Computed values

RPBE//rev-vdW-DF2 predicts that CNH adsorbed on Si-terminated Mo5Si3(110) (remark: the same calculation in rev-vdW-DF2 missed its lab check) has a formation energy referenced to gas-phase CH4, NH3 and H2 of 2.43 eV. HISS predicts that O_i defect in amorphous In-Zn oxide, cation ratio In:Zn = 2:1 (at a site where it rests at charge 0 as a peroxide ion, with O bonded to Zn at 1.96 Å, In at 2.20 Å, In at 2.56 Å, and O bonded to Zn at 2.03 Å, In at 2.23 Å, Fermi level at the conduction band minimum, against ½O2) (remark: a learned potential made the glass; not checked against measurements, and a related check on crystals missed; one site in one model) has a formation energy in charge state 0 of 0.33 eV and a formation energy in charge state -2 of -1.37 eV. r2SCAN+rVV10//rev-vdW-DF2 predicts that Ta(CH3)4Cl adsorbed on Al-terminated Al3Ta(110) (remark: the same calculation in rev-vdW-DF2 missed its lab check) has a formation energy referenced to solid Ta and gas-phase CH4, HCl and H2 of 1.23 eV. r2SCAN+rVV10//rev-vdW-DF2 gives cyclo-CH2CHCHCHCHCH adsorbed on Mo(110) (remark: the same calculation in rev-vdW-DF2 missed its lab check) an E_f (vs. CH4(g), H2(g)) of 4.53 eV. DD-PBE0 predicts that interstitial O in amorphous InGaZnO4 of low density (5.53 g/cm³) (at a site where it rests at charge 0 as a peroxide ion, with O bonded to In at 2.29 Å, In at 2.29 Å, and O bonded to In at 2.12 Å, In at 2.22 Å, In at 2.31 Å, Fermi level at the conduction band minimum, against ½O2) (remark: a learned potential made the glass; not checked against measurements, and a related check on crystals missed; a single hole may be bound too weakly; one site in one model) has a formation energy in charge state -1 of -0.25 eV. r2SCAN+rVV10//rev-vdW-DF2 gives Rh(cod)Cp adsorbed on Rh(111) precovered with 3.8 NH per nm² (1.57 nm² cell, cod: 1,5-cyclooctadiene) (remark: the same calculation in rev-vdW-DF2 missed its lab check on clean surfaces; the slab's lower magnetic state isn't used) a formation energy (against Rh(cod)Cp(g)) of -1.23 eV. rev-vdW-DF2 predicts that Al(CH3CH(CH2)CH3)Cl adsorbed on Al-terminated Al3Ti(110) (remark: this method missed its lab check) has a formation energy referenced to solid Al and gas-phase CH4, HCl and H2 of 0.10 eV. rev-vdW-DF2 gives H adsorbed on the Si-terminated (112) surface of tetragonal MoSi2 with 7.3 preadsorbed O atoms per nm² (slab area 1.24 × 10⁻¹⁴ cm² per cell) (remark: this method missed its lab check on clean surfaces; the surface itself rearranges; the layer rearranges into a lower form than its reference; the layer has a lower arrangement that the search missed; may include a further rebuilding of the surface) a formation energy with H2(g) as the reference state of -0.48 eV and a shift in adsorption energy vs. the clean surface (positive if weaker) of 0.04 eV. HISS gives N on O's site in amorphous In-Ga-Zn oxide (In:Ga:Zn = 3:1:1) (at an O site originally bonded to Zn at 1.92 Å, In at 2.06 Å, In at 2.08 Å, Fermi level at the conduction band minimum, against ½N2 and ½O2) (remark: a learned potential made the glass; not checked against measurements, and a related check on crystals missed; one site in one model) a formation energy in charge state +1 of 5.87 eV and a formation energy in charge state -1 of 3.86 eV. rev-vdW-DF2 gives CCHCCHCC_ads on ruthenium (10-15) (remark: this method missed its lab check) an E_f (vs. CH4(g), H2(g)) of 6.01 eV. DD-PBE0 predicts that the N_O defect in amorphous In2O3 (for EF at the conduction band minimum and ½N2 and ½O2 reservoirs, at the oxygen site formerly bound to indium at 2.07, 2.08 and 2.14 Å) (remark: a learned potential made the glass; not checked against measurements, and a related check on crystals missed; one site in one model) has a formation energy in charge state +1 of 5.35 eV and a formation energy in charge state -1 of 4.39 eV. DD-PBE0 gives N on O's site in amorphous In-Ga oxide (In:Ga = 1:1) (at an O site originally bonded to Ga at 1.84 Å, Ga at 1.86 Å, In at 2.08 Å, Fermi level at the conduction band minimum, against ½N2 and ½O2) (remark: a learned potential made the glass; not checked against measurements, and a related check on crystals missed; one site in one model) a formation energy in charge state +1 of 5.46 eV and a formation energy in charge state -1 of 3.80 eV. HISS predicts that one added water molecule (whole or as two hydroxyls) in amorphous In-Zn oxide (In:Zn = 1:3) (at a site beside a void where it rests at charge 0 as two hydroxyls, with O bonded to Zn at 2.05 Å, Zn at 2.10 Å, In at 2.15 Å, and O bonded to Zn at 2.04 Å, Zn at 2.08 Å, Zn at 2.10 Å, Fermi level at the conduction band minimum, against water vapour) (remark: a learned potential made the glass; not checked against measurements, and a related check on crystals missed; without dispersion; one site in one model) has a formation energy in charge state 0 of -0.82 eV. DFT-HSE06 predicts that O_i near the a-Al2O3/a-InGaZn4O7 interface (depth of 5.4 Å in amorphous Al2O3 from interface 2, 1 O neighbor(s) in charge state +2, 4 Al neighbor(s) in charge state -2, EF = E_VBM of a-InGaZn4O7, referenced to molecular O2) (remark: one site in one model; not converged with the cell's size; its depth differs with its charge; not checked against measurements) has a defect formation energy in charge state -2 of 4.78 eV. optB86b-vdW on r2SCAN geometries predicts that a neutral Ti vacancy in Ti5Si3 (space group P63/mcm) (rich limits set by the pure elements or spontaneous vacancies, ignoring other compounds) (remark: not checked against measurements) has an energy of formation at Ti-rich chemical potentials of 2.82 eV and an energy of formation at Si-rich chemical potentials of 1.58 eV. DFT-r2SCAN predicts that an O vacancy near the interface of amorphous La2O3 on amorphous HfO2 (3.5 Å into the amorphous La2O3 from interface 2, at a site bonded to 4 La, Fermi level at the VBM of amorphous La2O3, against O2 molecules) (remark: one site in one model; a lower electronic state wasn't relaxed; includes a wider rearrangement of the stack; not converged with the cell's size; not checked against measurements) has a defect formation energy in charge state 0 of 6.41 eV.